{"formula": "C1 La3 Pb1", "sg": "R-3m, No. 166", "case": "Bi replacing Pb, sublattice concentration 1/7", "xc": "r²SCAN", "substitution energy [eV]": -0.33}
{"formula": "Au1 Ti4 Zn1", "sg": "P4/mmm, No. 123", "case": "Zr replacing Ti (next to 8 Ti and 4 Zn), sublattice concentration 1/16", "xc": "r²SCAN", "substitution energy [eV]": 0.13}
{"formula": "La1 Pd1 Pt4", "sg": "P-6m2, No. 187", "case": "Li replacing Pd, sublattice concentration 1/6", "xc": "HSE06", "substitution energy [eV]": -0.49}
{"formula": "Si3 Y4 Zr1", "sg": "P-31m, No. 162", "case": "vanadium replacing Zr, sublattice concentration 1/4", "xc": "rVV10", "remark": "doubtful: it includes the strain energy of another functional's geometry", "substitution energy [eV]": 1.00}
{"formula": "Ba5Al5Sn", "sg": "P-6m2", "case": "Cd substituting for Sn, 1 in 4", "xc": "r2SCAN+SOC", "remark": "doubtful: it includes the strain energy of another functional's geometry", "substitution energy [eV]": 1.78}
{"formula": "Ca1 Ga2 Pt2 Sc1", "sg": "P-3m1, No. 164", "case": "Hf replacing Sc, sublattice concentration 1/6", "xc": "PET-OMat-S (machine-learned potential)", "substitution energy [eV]": 0.34}
{"formula": "YZr11", "sg": "P6/mmm", "case": "Dy substituting for Y, 1 in 4", "xc": "r²SCAN", "remark": "doubtful", "substitution energy [eV]": 0.11}
{"formula": "Si (elemental silicon)", "sg": "Ia-3, No. 206", "case": "substitutional Ir dopant, sublattice concentration 1/64", "xc": "r²SCAN", "remark": "doubtful", "substitution energy [eV]": -0.28}
{"formula": "CaTiO3", "sg": "Imma", "case": "S substituting for O (4-fold site), 1 in 24", "xc": "SevenNet-0 (machine-learned potential)", "substitution energy [eV]": 3.82}
{"formula": "SrAl3Si", "sg": "I4mm", "case": "Sb substituting for Si, 1 in 5", "xc": "HSE06", "substitution energy [eV]": 0.10}
{"formula": "Mo2C (molybdenum hemicarbide)", "sg": "P-31m, No. 162", "case": "N replacing C (site 1 of 2), sublattice concentration 1/9", "xc": "SevenNet-l3i5 (machine-learned potential)", "substitution energy [eV]": -0.60}
{"formula": "Al1 Co3", "sg": "Fm-3m, No. 225", "case": "Fe replacing Co (next to 4 Al and 4 Co), sublattice concentration 1/24", "xc": "MACE-MPA-0 (machine-learned potential)", "substitution energy [eV]": 0.14}
{"formula": "Mo1 Rh4", "sg": "C2/m, No. 12", "case": "Mn replacing Mo, sublattice concentration 1/6", "xc": "PET-OMat-S (machine-learned potential)", "substitution energy [eV]": 0.35}
{"formula": "chalcopyrite silver indium diselenide", "case": "vanadium replacing In, sublattice concentration 1/8", "xc": "MACE-MPA-0 (machine-learned potential)", "substitution energy [eV]": 0.42}
{"formula": "Cu9 Ge1 Zn2", "sg": "P4/mmm, No. 123", "case": "Al replacing Zn, sublattice concentration 1/8", "xc": "r²SCAN", "substitution energy [eV]": -0.50}
{"formula": "Co1 Ti4", "sg": "I4/m, No. 87", "case": "Fe replacing Co, sublattice concentration 1/5", "xc": "SevenNet-l3i5 (machine-learned potential)", "substitution energy [eV]": 0.08}